Calculated properties

product complex of the gas-phase protolysis Ru(acac)2(CO)2 + HCl → Ru(acac)Cl(CO)2 + Hacac, singlet; Hacac: acetylacetone (enol), acac: acetylacetonate by PBE0-D3(BJ)//ωB97X-D3(BJ) (remark: not checked against measurements) → enthalpy change from the free reactants at 298 K -46.9 kJ/mol
interstitial H near the Si(001)/Si2N2O interface, 5.6 Å into the Si from interface 1, bonded to 2 Si at charge +1 and to 1 Si at charge -1, E_F at the Si VBM, vs. H2 molecules by r²SCAN (remark: one site in one model; not checked against measurements) → E^f (q = +1) 1.01 eV, E^f (q = 0) 1.64 eV
amorphous gallium zinc oxide with an atomic Ga:Zn ratio of 1:1, O atom (bonded to 2 Ga and 1 Zn; 3.53 Å from the defect) at interstitial H (charge +1; as a hydroxyl; nearest metals Ga at 2.4 Å, Zn at 2.6 Å, Zn at 2.6 Å, Ga at 2.6 Å and Zn at 2.7 Å) by HSE06 on r2SCAN geometries (remark: such values missed their lab check; a learned potential made the glass) → oxygen-17 quadrupolar coupling C_Q 4.97 MHz
atomic Cl adsorbed on Co/Si-terminated CoSi(100) precovered with 2.6 acac per nm², 1.56 nm² cell, acac: acetylacetonate by optB88-vdW//rev-vdW-DF2 (remark: the same calculation in rev-vdW-DF2 missed its lab check on clean surfaces; the clean surface's cell may differ in width) → adsorption energy difference from the bare surface (positive if weaker) 0.10 eV
zinc-blende boron arsenide, substitutional Be on the B site neighboring substitutional Si on the B site, charge 0, atom: Si with 4 As at 2.26 to 2.29 Å, part of the defect by PBEsol ΔSCF on r2SCAN geometries (remark: such values missed their lab check; one k-point can split like atoms by about 0.3 eV; the frozen core may make Si's shifts 10 to 20% too large) → ΔE_B(Si 2p) relative to Si_B (q = +1) -0.42 eV
vapor-phase oxidative addition (OA) step Ru(C6H6) + CH4 → RuH(C6H6)(CH3) by transition-state theory with Eckart tunneling on r2SCAN-D4//ωB97X-D3(BJ) (ωB97X-V for some structures) (remark: the same calculation in ωB97M-V missed its lab check on rates; spin-contaminated; a lower saddle may exist; needs a change of spin, so may be far slower; a far lower saddle may exist; may be far slower at low pressure; a path in another spin may be far faster) → log10(k_∞/cm³ molecule⁻¹ s⁻¹) at 100 °C on the singlet surface -13.1, log10(k_∞/cm³ molecule⁻¹ s⁻¹) at 200 °C on the singlet surface -12.9, log10(k_∞/cm³ molecule⁻¹ s⁻¹) at 300 °C on the singlet surface -12.8, log10(k_∞/cm³ molecule⁻¹ s⁻¹) at 400 °C on the singlet surface -12.7
gaseous Mg(OAc), name: (acetato)magnesium by G0W0@ωB97X-D3(BJ)//ωB97X-D3(BJ) (remark: not checked against measurements) → electron binding energy of occupied level 7, numbered downward from the highest with degenerate levels taken together 16.3 eV, electron binding energy of occupied level 8, numbered downward from the highest with degenerate levels taken together 18.4 eV, electron binding energy of occupied level 9, numbered downward from the highest with degenerate levels taken together 24.3 eV, electron binding energy of occupied level 10, numbered downward from the highest with degenerate levels taken together 30.2 eV, electron binding energy of occupied level 11, numbered downward from the highest with degenerate levels taken together 33.3 eV
amorphous Ga-Zn oxide (Ga:Zn = 5:1), Ga atom (bonded to 4 O; 3.96 Å from the defect) at an O vacancy (charge 0; the missing O was bonded to 2 Ga and 1 Zn; nearest metals Ga at 1.4 Å, Ga at 1.6 Å, Zn at 2.3 Å, Ga at 2.8 Å and Ga at 3.2 Å) by r²SCAN (remark: such values missed their lab check; a learned potential made the glass) → C_Q (e²qQ/h) of ⁷¹Ga -23.5 MHz, EFG asymmetry parameter η 0.31